| Compound | Case | Theory | Remark | Estimated residual outward kinetic energy of HfF(OH)3 after escape, for a recoil energy of 13.55 eV [eV] | Estimated residual outward kinetic energy of HfF(OH)3 after escape, for a recoil energy of 22.59 eV [eV] |
|---|---|---|---|---|---|
| amorphous HfO2 with 6.7 OH per nm², then modified (added HF: 1.7 per nm²) | recoil ejection of HfF(OH) from the surface, kick along the outward normal to the group HfF(OH) as a whole, which has 4 Hf-O bonds to the surface and whose Hf lies 2.06 Å below the highest atom, 1.19 nm² cell at 0 K | r²SCAN molecular dynamics | not checked against measurements; a learned potential made the glass | 3.13 | 11.06 |